Simulation summary

CsKUCl6 (P-31c) / r²SCAN+U / heat of formation: -2.22 eV/atom
orthorhombic intermetallic Cu₂In₃Ga₉ (Immm) / DFT-r2SCAN / spectral width of the hyperbolic regime: 0.00 eV / mean imaginary part of the interband dielectric function from 800 to 2500 nm: 103
rhombohedral cesium thallium scandium bromide Cs₂TlScBr₆ (R3̄) / r²SCAN+rVV10 / theoretical smallest direct gap: 3.24 eV / theoretical energy gap including spin-orbit interaction: 3.13 eV
rhombohedral barium calcium selenide BaCaSe₂ (R3̄m) / r²SCAN+rVV10 / shear elastic modulus: 28.0 GPa / elastic modulus: 69.8 GPa / ν: 0.25 / density ρ: 4.54 g/cm^3 / bulk modulus: 46.3 GPa / A^U: 0.70